At the r2SCAN+rVV10 level, TlLuZnTe3 (Cmcm) shows an enthalpy of formation of -0.93 eV per atom.
According to r2SCAN, Sr2Cl3 (No. 132) (NM calculation) has an enthalpy of formation of -2.48 eV per atom.
According to HSE06, Sr2PtO2 (I4/mmm) has an enthalpy of formation of -2.12 eV per atom.
According to r2SCAN, Mn2TlSbTe (No. 156) has an enthalpy of formation of -0.32 eV per atom.